DFT results

Calculations on a vacuum-separated Hf₀.₅Zr₀.₅O₂ (1̄11) slab containing 6 cation layers and constructed from the monoclinic structure (space group P21/c) (Hf and Zr in alternate planes, bare, doped with 1 La for Hf and 1 F for O per 44 Å² cell, dopants in the middle layers) with r2SCAN+rVV10 (remark: not checked against measurements) yield a shortest d(La–F) of 2.41 Å and a mean per-bond change in bond vector at large distances from the dopants of 0.03 Å.